Computed values

Formula, System, Theory, Remark, Result
initially clean amorphous HfO2 with 5.0 O atoms per nm² replaced by S, cell area 1.20 nm², r²SCAN+rVV10, "a rebuilt layer, which a real surface needn't reach; one patch of a glass that a learned potential made", "valence band maximum of the slab's upper half relative to vacuum -7.12 eV; lowest unoccupied eigenvalue of the upper half of the slab, aligned to the vacuum level -3.76 eV"
electron-attachment-induced cleavage of vapor-phase ZnH(NiPr2) into neutral Zn(NiPr2) and the atomic hydrogen anion, -, PBE0-D3(BJ)//ωB97X-D3(BJ), not checked against measurements, thermochemical threshold at 0 K 2.79 eV